Calculated properties

Ir/Au(111) (single adatom, 1.5% biaxial tensile strain) by r2SCAN+rVV10 (remark: functionals disagree on its spin) -> distance to the nearest Au atom (at its lowest site) 2.55 Å, height above the clean surface's outermost atom (at its lowest site) 1.69 Å, Bader charge (at its lowest site) 0.03 e, magnitude of its Hirshfeld spin moment (at its lowest site) 1.43 μB, energy in the hcp hollow less that in the fcc hollow 0.069 eV